Simulation summary

Sr2ZnAs2 (Ibam), (010) surface by r2SCAN+rVV10 => surface energy 0.60 J/m^2
tetragonal SnZnN2 (100) (P-4m2, #115) by r2SCAN meta-GGA (remark: may be polar) => surface energy 1.95 J/m^2